Simulation summary

| compound | space group | method | result |
|---|---|---|---|
| ThW2O8 | #82 | rev-vdW-DF2 | density 7.55 g/cm³; energy above competing phases 56 meV/atom |
| Y2PtO2 | #164 | r²SCAN | formation energy -2.8 eV/atom |